DFT results

| formula | space group | system | method | volume [Å^3/atom] |
|---|---|---|---|---|
| hexagonal Br₉CsPd₂ | #187 | spin-paired calculation | r2SCAN+rVV10 | 38.2 |
| tetragonal Ge₂Sm₂Tl | #127 | - | DFT (r2SCAN) | 24.6 |
| rhombohedral ordered Rb₀.₅K₀.₅IO₃ | #146 | - | DFT (r2SCAN) | 19.9 |
| orthorhombic GaS₃Sc | #31 | - | DFT (r2SCAN) | 21.6 |
| NaTl6 | P-6m2 | - | DFT (r2SCAN) | 31.1 |
| MgCuGa | P63/mmc | - | DFT-PBEsol | 15.5 |
| tetragonal AlAs₄CuSn₂ | #82 | - | hybrid DFT (HSE06) | 24.9 |
| tetragonal F₂MnSb₂Sr₂Zn | #115 | - | DFT (r2SCAN) | 21.9 |